Computed values

At the r2SCAN+rVV10 level, the etch step HBr(g) → Br (on 1 Zr) + H (on 1 O), with the surface's Zr-F and Zr-F formed, and O-Zr and Zr-F parted (HBr splitting its H-Br bond, starting over Zr and O) on fluorinated monoclinic ZrO2(-111), with 18.0 F per nm² (in-plane cell area of 1.33 nm²) (remark: the saddle covers only a later part of the step; the surface is metastable, as it has a lower form; charges from the smooth valence density) shows a summed Bader partial charge of the atoms supplied by the gas (transition state) of 0.05 e. At the r2SCAN+rVV10 level, the etch step CF3I(g) → CF2 (on 1 Al) + F (on 1 Al) + I (on 1 Al), where the CF2 is held only through its F, with no bond from its C to the surface (CF3I breaking its C-I bond) on clean AlN(10-10) surface (in-plane cell area of 0.93 nm²) (remark: a far lower form of the product probably exists; charges from the smooth valence density) shows a total Bader charge of the gas-derived atoms in the adsorbed product state of -1.56 e.